First-principles data

Q: What does DFT-HSE06 give for the (11-20) surface of WC-type ZrSe (P-6m2) (10.6 Å film)?
A: The calculated band gap is 0.00 eV.

Task: estimate the DFT (LDA) result for NiAg3Cu2Al8 (Pm).
Answer: calculated band gap 0.00 eV

Q: What does HISS give for Mg2Zn3S4Se (Imm2)?
A: The calculated band gap is 3.83 eV.

Q: What does vdW-DF-cx give for Ni₂PdGe₂Si (P4mm)?
A: The calculated band gap is 0.00 eV.